compound, symmetry, functional, bulk modulus [GPa]
In2CaAs, P4/mmm, DFT (PBEsol), 46